Q: What does LDA give for a neutral platinum-on-selenium antisite defect (PtSe) (site 3 of 4) in a sheet of Hf2PtSe4Te2 (supercell of 27 atoms)?
A: The ionization potential (IP) is 5.1 eV.

Task: estimate the vdW-DF-cx result for the (010) surface of MgCd4Se5 (Cm) (8.6 Å film).
Answer: ionization potential (IP) 5.9 eV

Task: estimate the mTASK result for CsZnBr3 (110) (C2/m) (7.7 Å thick film).
Answer: ionization potential (IP) 6.9 eV

Q: What does HSE06 give for ordered Hg0.5Zn0.5S0.5Se0.5 (11-20) (R3m) (8.1 Å thick film)?
A: The ionization potential (IP) is 6.2 eV.